Computed values

When a (111)-oriented film of Rh₃Ga (thickness ≈ 13 Å) is calculated with HSE06, the E_vac − EF is 4.93 eV. When tetragonal Sr₂IrNiO₆(100) surface [I4/m] (10.9 Å thick film) is calculated with vdW-DF2, the E_vac − EF is 5.47 eV. We ran rev-vdW-DF2 on monoclinic CuIn₂Sb₂(001) surface [P2₁/c] (11.2 Å thick film) and found that its E_vac − EF is 3.99 eV. When the (100) surface of NbSiC2 [Pmn21] (7.9 Å film) is calculated with PBEsol, the E_vac − EF is 4.27 eV. We ran PBEsol+D3(BJ) on rhombohedral Au₃SnBi₃(101̄1) surface [R3̄] (13.6 Å thick film) and found that its E_vac − EF is 4.00 eV. We ran PBEsol on hexagonal Mg₃La₃PdAu₂(101̄0) surface [P6̄2m] (13.4 Å thick film) and found that its E_vac − EF is 2.95 eV. We ran vdW-DF-C09 on monoclinic AgAl(100) surface [C2/m] (12.2 Å thick film) and found that its E_vac − EF is 4.26 eV. When monoclinic Y₂PtGa₂(010) surface [C2/m] (8.5 Å thick film) is calculated with vdW-DF3-opt2 (remark: doubtful: the cells may differ in a second way, such as a distortion that only some of them made, so their differences needn't come from the stated change), the E_vac − EF is 3.98 eV. We ran PBEsol on tetragonal Fe₂PtPdNi₂(101) surface [P4/mmm] (7.7 Å thick film) and found that its E_vac − EF is 4.70 eV. We ran HISS on a (100) film of Ba3Al2Sn2 (about 11 Å thick, with In for the outermost Al) and found that its E_vac − EF is 3.56 eV. When orthorhombic TiNb₂Mo₃(110) surface [Amm2] (7.8 Å thick film) is calculated with HSE06, the E_vac − EF is 3.74 eV. When a (110)-oriented film of Rh₄Pt₅ (~12 Å thick ({100} of the parent cubic lattice), outermost Pt replaced by Ni) is calculated with r2SCAN (remark: doubtful), the E_vac − EF is 4.65 eV. We ran LDA on a sheet of PdTaF6 [C2/m] (2 layers) and found that its E_vac − EF is 6.60 eV. When tetragonal NbCuAl(110) surface [I4mm] (4.1 Å thick film) is calculated with HSE06, the E_vac − EF is 4.44 eV. We ran HSE06 on the (100) surface of Zr2Co2Sn [Cmmm] (7.7 Å film) and found that its E_vac − EF is 3.89 eV. We ran PBEsol on tetragonal Ti₂PdCu₂(110) surface [P4/nmm] (9.0 Å thick film) and found that its E_vac − EF is 4.52 eV. When orthorhombic Hf₃TaNi₂(110) surface [Fmm2] (6.6 Å thick film) is calculated with HSE06, the E_vac − EF is 3.81 eV. We ran PBEsol on a (100)-oriented film of AuAg₄In (with a thickness of about 13 Å, orientation given in the ordered crystal's own axes) and found that its E_vac − EF is 4.31 eV. When orthorhombic HfZr₄CN₄(010) surface [Imm2] (4.6 Å thick film) is calculated with HSE03, the E_vac − EF is 2.61 eV. We ran HSE06 on rhombohedral TiHf₂NbC₄(112̄0) surface [R3m] (6.4 Å thick film) and found that its E_vac − EF is 3.27 eV. When P substituting for Si (site 2 of 3) in a sheet of Ge2Si3C5 (1 in 12) is calculated with r2SCAN+SOC (remark: doubtful), the E_vac − EF is 4.47 eV. When tetragonal V₂RhPd₂(110) surface [I4/mmm] (7.6 Å thick film) is calculated with HSE06, the E_vac − EF is 4.56 eV. When L10 FeNi(110) surface (8.7 Å thick film) is calculated with LDA, the E_vac − EF is 4.54 eV. We ran AM05 on orthorhombic Ni₅Ge(110) surface [Cmme] (8.1 Å thick film) and found that its E_vac − EF is 4.82 eV.